Calculated properties

Formula; Symmetry; System; Theory; Remark; Result
Al2CuMo; Cmmm; point defect Al_Mo^{×}, 32-atom supercell; r²SCAN; -; "average outward breathing displacement of the defect's nearest neighbours 0.004 Å; largest host-atom relaxation distance 0.113 Å"
YNbO4; P2/c; (010) surface, 10.8 Å film; DFT-LDA; doubtful: it includes the strain energy of another functional's geometry; γ_surf 1.83 J/m²
MgTe4Y2; I41/amd; point defect Cu_Mg, 1 in every 4 substituted; HSE; -; "computed largest eigenvalue gap in the neighborhood of the Fermi level 0.973 eV; computed electronic gap between occupied and empty levels 0.000 eV"
C7Hf3Ta4; C2/m; point defect Ta_Hf^{×} (site 2 of 2), 42-atom host supercell, chemical potentials taken from the elemental phases; PET-OMat-S (machine-learned potential); -; E_f 0.41 eV
AlB2 (aluminum diboride); P6/mmm; point defect As_Al, 1 in every 18 substituted; r²SCAN; -; "unit-cell edge length a 2.998 Å; c-axis length 3.309 Å; average distance from the dopant site to its 12 nearest neighbors 2.459 Å; ΔV_atom/V_atom 1.568 %"
Br3Rb2Tl; Immm; (100) surface, 9.5 Å thin film; HSE12; doubtful: it includes the strain energy of another functional's geometry; γ_surf 0.17 J/m²
Mo3N2; R-3c; (10-11) surface, 8.3 Å thin film; r2SCAN+SOC; -; N(E) within ~0.2 eV of EF 0.640 states/eV per atom
MoN8U2W; I4/mmm; -; HSEsol; -; N(E) within ~0.4 eV of EF 0.234 states/eV per atom
Y8GeSe3S3; R-3m; -; r2SCAN+SOC; -; N(E) within ~0.4 eV of EF 0.405 states/eV per atom
Hf2N (dihafnium nitride); P-3m1; (11-20) surface, 14.4 Å thin film; r2SCAN+SOC; -; N(E) within ~0.2 eV of EF 0.618 states/eV per atom
HfZrCoSi2; C2/m; (010) surface, 3.8 Å film; HSE; -; workfunction 4.27 eV
zircon-type lutetium orthovanadate; -; point defect Ta_Lu, 1 in every 6 substituted; r²SCAN; -; "unit-cell edge length a 6.950 Å; c-axis length 6.222 Å; average distance from the dopant site to its 8 nearest neighbors 2.128 Å; ΔV_atom/V_atom -1.766 %"
TiV2; -; (110) film, about 9 Å thick, with Zr for the outermost Ti; PBEsol+DMFT; -; "largest paramagnetic-state d-shell local moment at long times 0.443 μB; largest unscreened (instantaneous) d-shell local moment 1.994 μB; m*/m_band 1.294"
B2 iron monosilicide; -; point defect Co_Fe, 1 in every 16 substituted; r²SCAN; -; substitution energy E_sub 0.04 eV
In2IrLa; Cmcm; (001) surface, 16.3 Å thin film; r²SCAN; -; γ_surf 1.12 J/m²
AsFr3; P63/mmc; (0001) surface, 17.0 Å thin film; r2SCAN+D3(BJ)+SOC; doubtful: it includes the strain energy of another functional's geometry; γ_surf 0.21 J/m²